Calculated properties

[HSE06 on r2SCAN+rVV10 geometries] a free-standing (010) film of 6 cation layers cut from polar orthorhombic (Pca21) ZrO2, polar axis c, with 1 HCl taken up on each face per 27 Å² cell (remark: not checked against measurements; sensitive to the arrangement of H): absolute value of the vacuum-level discontinuity across the film = 0.00 eV, ionization energy shift with respect to the bare film (referenced to the bulk band edge, average of both faces) = 0.64 eV
[r2SCAN on r2SCAN+rVV10 geometries] t-HfO2 (110) slab in vacuum (P42/nmc, 8 cation layers), reference cell for hkl: 3.6 × 3.6 × 5.2 Å, adsorbate loading per face: 2 H2O per 26 Å² (remark: not checked against measurements; it may have no barrier to the lower form; sensitive to the arrangement of H; only metastable): absolute value of the vacuum-level discontinuity across the film = 0.01 eV
[r2SCAN on r2SCAN+rVV10 geometries] isolated slab with 2 metal-atom layers built from bulk P21/c Hf0.5Zr0.5O2 in the (-111) orientation, alternating Hf and Zr planes, 4 H2O adsorbed per 44 Å² cell on each surface (remark: not checked against measurements; some molecules are loosely bound and turn easily; sensitive to the arrangement of H): absolute value of the vacuum-level discontinuity across the film = 0.01 eV